Simulation summary

* BiSnNb6 (Pm-3): r2SCAN Nb 4d partial density of states at the Fermi level per eV per Nb atom 1.32, Sn 5s partial density of states at the Fermi level per eV per Sn atom 0.033, Sn 5p partial density of states at the Fermi level per eV per Sn atom 0.26, Bi 6s partial density of states at the Fermi level per eV per Bi atom 0.021, Bi 6p partial density of states at the Fermi level per eV per Bi atom 0.14
* Cu2Pd8Si (C2/m): r2SCAN Pd 4d partial density of states at the Fermi level per eV per Pd atom 0.49, Cu 3d partial density of states at the Fermi level per eV per Cu atom 0.21, Si 3p partial density of states at the Fermi level per eV per Si atom 0.24
* Cr3Hf2Si4 (P21/c): r2SCAN Hf 5d partial density of states at the Fermi level per eV per Hf atom 0.34, Cr 3d partial density of states at the Fermi level per eV per Cr atom 0.55, Si 3p partial density of states at the Fermi level per eV per Si atom 0.077
* RhPd2Te6 (P-31m): r2SCAN+rVV10 Pd 4d partial density of states at the Fermi level per eV per Pd atom 0.21, Rh 4d partial density of states at the Fermi level per eV per Rh atom 0.20, Te 5s partial density of states at the Fermi level per eV per Te atom 0.022, Te 5p partial density of states at the Fermi level per eV per Te atom 0.34
* UScSe3 (Cmcm): r2SCAN Sc 3d partial density of states at the Fermi level per eV per Sc atom 0.092, U 6d partial density of states at the Fermi level per eV per U atom 0.043, U 5f partial density of states at the Fermi level per eV per U atom 0.33, Se 4p partial density of states at the Fermi level per eV per Se atom 0.013
* TiHf3 (Imm2): r2SCAN Hf 5d partial density of states at the Fermi level per eV per Hf atom 0.55, Ti 3d partial density of states at the Fermi level per eV per Ti atom 0.91
* FeMnCr (P3m1): r2SCAN Cr 3d partial density of states at the Fermi level per eV per Cr atom 0.80, Mn 3d partial density of states at the Fermi level per eV per Mn atom 0.39, Fe 3d partial density of states at the Fermi level per eV per Fe atom 0.52
* Ca2Pt3Al4Si (P-4m2): r2SCAN Ca 3d partial density of states at the Fermi level per eV per Ca atom 0.39, Pt 5d partial density of states at the Fermi level per eV per Pt atom 0.22, Al 3p partial density of states at the Fermi level per eV per Al atom 0.43, Si 3p partial density of states at the Fermi level per eV per Si atom 0.23
* Sn2Zr2Hf3 (C2/m): r2SCAN Hf 5d partial density of states at the Fermi level per eV per Hf atom 0.98, Zr 4d partial density of states at the Fermi level per eV per Zr atom 0.69, Sn 5s partial density of states at the Fermi level per eV per Sn atom 0.031, Sn 5p partial density of states at the Fermi level per eV per Sn atom 0.15
* Pt5Ca (P6/mmm): r2SCAN Ca 3d partial density of states at the Fermi level per eV per Ca atom 0.077, Pt 5d partial density of states at the Fermi level per eV per Pt atom 0.53
* Ir3Sc2Si5 (Ibam): r2SCAN Sc 3d partial density of states at the Fermi level per eV per Sc atom 0.53, Ir 5d partial density of states at the Fermi level per eV per Ir atom 0.25, Si 3p partial density of states at the Fermi level per eV per Si atom 0.22
* Fe2Sc2B2C (C2/m): r2SCAN Sc 3d partial density of states at the Fermi level per eV per Sc atom 0.44, Fe 3d partial density of states at the Fermi level per eV per Fe atom 0.67, B 2p partial density of states at the Fermi level per eV per B atom 0.13, C 2p partial density of states at the Fermi level per eV per C atom 0.13
* AgCo2Hf2 (P4/mbm): r2SCAN Hf 5d partial density of states at the Fermi level per eV per Hf atom 0.86, Co 3d partial density of states at the Fermi level per eV per Co atom 0.44, Ag 4d partial density of states at the Fermi level per eV per Ag atom 0.056
* V4SiC3 (P63/mmc): r2SCAN V 3d partial density of states at the Fermi level per eV per V atom 1.20, Si 3p partial density of states at the Fermi level per eV per Si atom 0.34, C 2p partial density of states at the Fermi level per eV per C atom 0.12
* Rb4NaF6 (R-3c): r2SCAN F 2p partial density of states at the Fermi level per eV per F atom 1.84
* CaSr2 (I4/mmm): r2SCAN Sr 4d partial density of states at the Fermi level per eV per Sr atom 0.69, Ca 3d partial density of states at the Fermi level per eV per Ca atom 0.44
* Ga3Sc2 (Fdd2): r2SCAN Sc 3d partial density of states at the Fermi level per eV per Sc atom 1.10, Ga 4s partial density of states at the Fermi level per eV per Ga atom 0.033, Ga 4p partial density of states at the Fermi level per eV per Ga atom 0.26
* Zn10Cu2La (Fmmm): r2SCAN La 5d partial density of states at the Fermi level per eV per La atom 0.87, La 4f partial density of states at the Fermi level per eV per La atom 0.080, Cu 3d partial density of states at the Fermi level per eV per Cu atom 0.093, Zn 3d partial density of states at the Fermi level per eV per Zn atom 0.007
* InBa8Ge2 (C2/m): r2SCAN Ba 5d partial density of states at the Fermi level per eV per Ba atom 0.32, In 5s partial density of states at the Fermi level per eV per In atom 0.014, In 5p partial density of states at the Fermi level per eV per In atom 0.30, Ge 4s partial density of states at the Fermi level per eV per Ge atom 0.015, Ge 4p partial density of states at the Fermi level per eV per Ge atom 0.073
* Hg2KF7 (Cmmm): r2SCAN Hg 5d partial density of states at the Fermi level per eV per Hg atom 0.43, F 2p partial density of states at the Fermi level per eV per F atom 0.25
* CuRh3Y2Si4 (P-4m2): r2SCAN Y 4d partial density of states at the Fermi level per eV per Y atom 0.68, Rh 4d partial density of states at the Fermi level per eV per Rh atom 0.52, Cu 3d partial density of states at the Fermi level per eV per Cu atom 0.17, Si 3p partial density of states at the Fermi level per eV per Si atom 0.39
* Rh2BiSb (P21/c): r2SCAN Rh 4d partial density of states at the Fermi level per eV per Rh atom 0.46, Bi 6s partial density of states at the Fermi level per eV per Bi atom 0.058, Bi 6p partial density of states at the Fermi level per eV per Bi atom 0.34, Sb 5s partial density of states at the Fermi level per eV per Sb atom 0.036, Sb 5p partial density of states at the Fermi level per eV per Sb atom 0.27
* La5Pb3Sb (P63/mcm): r2SCAN La 5d partial density of states at the Fermi level per eV per La atom 0.40, La 4f partial density of states at the Fermi level per eV per La atom 0.029, Pb 6s partial density of states at the Fermi level per eV per Pb atom 0.005, Pb 6p partial density of states at the Fermi level per eV per Pb atom 0.069, Sb 5s partial density of states at the Fermi level per eV per Sb atom 0.002, Sb 5p partial density of states at the Fermi level per eV per Sb atom 0.13
* Al5Co4Ti (P4/mmm): r2SCAN Ti 3d partial density of states at the Fermi level per eV per Ti atom 1.23, Co 3d partial density of states at the Fermi level per eV per Co atom 0.50, Al 3p partial density of states at the Fermi level per eV per Al atom 0.14
* PdRhCa3 (Fmmm): r2SCAN Ca 3d partial density of states at the Fermi level per eV per Ca atom 0.29, Rh 4d partial density of states at the Fermi level per eV per Rh atom 0.22, Pd 4d partial density of states at the Fermi level per eV per Pd atom 0.11
* Ca2C2H (C2/c): r2SCAN Ca 3d partial density of states at the Fermi level per eV per Ca atom 0.51, C 2p partial density of states at the Fermi level per eV per C atom 0.27, H 1s partial density of states at the Fermi level per eV per H atom 0.005
* SnRh6Nb5 (Cmmm): r2SCAN Nb 4d partial density of states at the Fermi level per eV per Nb atom 1.11, Rh 4d partial density of states at the Fermi level per eV per Rh atom 0.44, Sn 5s partial density of states at the Fermi level per eV per Sn atom 0.044, Sn 5p partial density of states at the Fermi level per eV per Sn atom 0.22
* VLaGe (P4/nmm): r2SCAN La 5d partial density of states at the Fermi level per eV per La atom 0.70, La 4f partial density of states at the Fermi level per eV per La atom 0.057, V 3d partial density of states at the Fermi level per eV per V atom 0.86, Ge 4s partial density of states at the Fermi level per eV per Ge atom 0.008, Ge 4p partial density of states at the Fermi level per eV per Ge atom 0.19
* NiCoP (P4/nmm): r2SCAN Co 3d partial density of states at the Fermi level per eV per Co atom 0.19, Ni 3d partial density of states at the Fermi level per eV per Ni atom 0.12, P 3p partial density of states at the Fermi level per eV per P atom 0.074
* americium monosulfide (AmS) (Fm-3m): r2SCAN Am 6d partial density of states at the Fermi level per eV per Am atom 0.17, Am 5f partial density of states at the Fermi level per eV per Am atom 0.41, S 3p partial density of states at the Fermi level per eV per S atom 0.072
* GaInPd2 (P21): r2SCAN Pd 4d partial density of states at the Fermi level per eV per Pd atom 0.18, In 5s partial density of states at the Fermi level per eV per In atom 0.080, In 5p partial density of states at the Fermi level per eV per In atom 0.26, Ga 4s partial density of states at the Fermi level per eV per Ga atom 0.085, Ga 4p partial density of states at the Fermi level per eV per Ga atom 0.29
* FeLaN3 (P-1): r2SCAN La 5d partial density of states at the Fermi level per eV per La atom 0.027, La 4f partial density of states at the Fermi level per eV per La atom 0.020, Fe 3d partial density of states at the Fermi level per eV per Fe atom 0.13, N 2p partial density of states at the Fermi level per eV per N atom 0.059